Computed values

| formula | case | method | remark | Gibbs energy barrier at 25 °C (largest rise from the reactants or any minimum reached first) [kJ/mol] | log10 of the Eyring rate per bond in s⁻¹ (25 °C, 1 mol/L of preassociated etchant) |
|---|---|---|---|---|---|
| HF-induced splitting of SiF3-OSi(OSiH3)3 (SiO2 model cluster) at its Si–O bond with H3O⁺ as co-reactant under aqueous conditions | associative route in 1 M pre-associated etchant with 3 extra explicit solvent waters | ωB97M-V/C-PCM//B3LYP-D4 | this method missed its lab check | 67.0 | 1.1 |